First-principles data

InP [F-43m], Y on In's site at the antiphase boundary on (110), after sliding sideways from the ideal structure, charge 0 | PBEsol on r2SCAN geometries (remark: not checked against measurements; the reference site may not be converged) | ΔE_seg (site adjacent to the fault plane, nearest position, negative = segregation favored) 0.781 eV | segregation energy at the lowest-energy site near the fault (negative = bound) -0.122 eV